First-principles data

[vdW-DF2] SiMe3(OEt) adsorbed on bare TiN(100), molecular adsorbate, areal density 0.86 nm⁻²: minimum O-Ti distance between adsorbate O and surface Ti = 2.62 Å
[r2SCAN+rVV10] acetone adsorbed on bare anatase TiO2(101), molecular adsorbate, areal density 0.86 nm⁻²: minimum O-Ti distance between adsorbate O and surface Ti = 2.16 Å, largest-magnitude change in C-C bond length on adsorption (signed) = -0.018 Å, maximum adsorption-induced C–O bond length change = 0.017 Å